First-principles data

[DFT-r2SCAN] Sc-Rh-Cu compound Sc3Rh2Cu in P4/mmm, #123: mean atoms-in-molecules (AIM) basin volume for Sc = 10.6 Å³, mean atoms-in-molecules (AIM) basin volume for Rh = 23.7 Å³, mean atoms-in-molecules (AIM) basin volume for Cu = 21.2 Å³